Formula, Symmetry, System, Theory, Computed smallest direct gap [eV], experiment
(010)-oriented ordered Mg0.5Zn0.5S0.75Te0.25 surface, "Cm, monoclinic", d_slab = 10.0 Å, r2SCAN meta-GGA, 3.000, -
ordered InSe0.5S0.5, "Pmn21, orthorhombic", -, HISS+SOC, 2.615, -
(110)-oriented CuSbS2 surface, "C2/c, monoclinic", d_slab = 4.9 Å, HSE06 hybrid DFT, 1.384, "bulk CuSbS2 (Pnma): smallest direct gap 1.6 eV (300 K, optical absorption)"
K2HgTe2, C2/m, "(010) surface, 7.0 Å film", HISS, 2.953, -